Computed values

With BEEF-vdW, we obtain for a neutral Ta vacancy in TiTaNb [P3m1] (27-atom cell) a density of states N(E) averaged over approximately E_F ± 0.4 eV of 1.468 states/eV per atom.
Calculations on ordered Cd0.5Zn0.5SiAs2 [#82] with HSEsol yield a m_e* of 0.17 m₀.
Calculations on Sr2GeAsSb (100) [#2] (13.5 Å film) with rMS-RPBEl yield a calculated bandgap energy of 0.61 eV.
Calculations on the (100) surface of SrHfPt [P4/nmm] (4.7 Å film) with r2SCAN+SOC yield a density of states N(E) averaged over approximately E_F ± 0.2 eV of 0.659 states/eV per atom.
With PBEsol, we obtain for the (100) surface of CaZn2Sn2 [I4/mmm] (4.5 Å film) a WF of 3.91 eV.
Calculations on AgIn (100) [#11] (9.7 Å film) with PBEsol (remark: doubtful) yield a density of states N(E) averaged over approximately E_F ± 0.2 eV of 0.342 states/eV per atom.
Calculations on SnC (11-20) [#166] (7.1 Å film) with r2SCAN yield an average distance from each atom to its closest neighbor of 1.812 angstrom, a film thickness t from the outermost nuclear positions of 5.791 angstrom and a minimum interatomic distance of 1.297 angstrom.
Calculations on Te substituting for Sb (site 2 of 2) in Ga2Al2As3Sb [Cm] (1 in 6) with HSE06 (remark: doubtful) yield a calculated maximum bandgap in the neighbourhood of the Fermi energy of 0.868 eV.
With HSE06, we obtain for the H_i^0 defect in Sr2Pt3Sn [#166] (24-atom cell, from the pure elements) (remark: doubtful: it includes the strain energy of another functional's geometry) a ΔE_f of -0.01 eV.
Calculations on RhAsTe (001) [#198] (6.2 Å film) with PBEsol+DMFT yield a largest long-lived d-shell local moment in the paramagnetic state of 0.018 Bohr magnetons and a maximum short-time (τ = 0) d-shell moment of 1.157 Bohr magnetons.
With MACE-MPA-0 (machine-learned potential), we obtain for LaBiO4 (001) [#15] (4.1 Å film) an E_surf of 0.63 J/m^2.
Calculations on SrCrF6 (11-20) [#166] (7.1 Å film) with PBEsol yield an E_surf of 0.15 J/m^2.
Calculations on the Be_Al defect in B2 RuAl [#221] (6.25% Be) with rev-vdW-DF2 yield a density of states N(E) averaged over approximately E_F ± 0.4 eV of 0.776 states/eV per atom.
Calculations on LiCu2Si (110) [#225] (4.0 Å film) with PBEsol yield an E_surf of 0.98 J/m^2.
Calculations on HfAuAg (110) [#123] (5.0 Å film) with r2SCAN yield a WF of 4.44 eV.
With HSE06, we obtain for K3LaF6 [#12] an a-axis length of 11.50 angstrom, a cell parameter along the b axis of 6.733 angstrom, a unit-cell edge length c of 6.570 angstrom, a density of 2.927 g/cc, an average distance from each atom to its closest neighbor of 2.412 angstrom and an interaxial angle β in the conventional cell of 124.3 degrees.